LiKO2 [P21/m, no. 11]
functional: r2SCAN
G: 23 GPa
modulus of elasticity: 59 GPa

B19 IrW
functional: r2SCAN
G: 195 GPa
modulus of elasticity: 496 GPa

Th11Os8Ta2B2O20 [P4/mmm]
functional: r2SCAN
G: 102 GPa
modulus of elasticity: 264 GPa

YMnC2 [Amm2]
functional: PBEsol
G: 88 GPa
modulus of elasticity: 224 GPa